First-principles data

CsBaRhH6 (No. 216) by r2SCAN shifted to the HSE06 gap → direct absorption onset at α = 10 μm⁻¹ 4.82 eV, α at 589 nm (direct transitions only) 0.00 per μm, limiting efficiency of a 0.5-micrometre-thick solar cell based on the direct absorption spectrum 0.0 %